When NaSbSe₂ [C2/c] (carriers: both) is calculated with HSE06 with spin-orbit coupling where it matters, averaged at 300 K, over all directions, the mean hole mass in HSE06 is 0.28 mₑ.
When GeSe [R3̄m] (carriers: holes) is calculated with HSE06 with spin-orbit coupling where it matters, averaged at 300 K, the mean hole mass in HSE06 is 0.49 mₑ.